- otherwise H-passivated Si(001)-2×1 surface, reaction SiH2Cl2(g) → SiHCl2* + H* (dissociative adsorption) at the two atoms of one dimer (bare Ge and bare Ge), 2.36 nm² supercell: r²SCAN+rVV10 (remark: this method missed its lab check on barriers) transition-state energy relative to the adsorbed state 0.46 eV, apparent barrier referenced to separated reactants 0.03 eV, energy barrier of the reverse step 1.95 eV, overall kinetic barrier (largest cumulative energy climb between any state and a later one) 0.46 eV
- (2×1) phase of H-covered Ge(001), reaction PH3(g) + H* → PH2* + H2(g) (exchange with a surface group; the two bonds swap partners) at a surface Ge atom, 2.56 nm² supercell: rev-vdW-DF2//r²SCAN+rVV10 (remark: not checked against measurements) transition-state energy relative to the adsorbed state 1.92 eV, apparent barrier referenced to separated reactants 1.72 eV, reverse activation energy from the adsorbed products 2.11 eV, overall energy barrier including desorption (largest rise from any state to a later one) 1.92 eV